Computed values

tetragonal Y5SiTe4 in I4/m, #87 / r²SCAN+rVV10 / energy of formation -1.51 eV/atom
orthorhombic Mg32Pt16AlSn15 in Fmm2, #42 / r²SCAN / energy of formation -0.61 eV/atom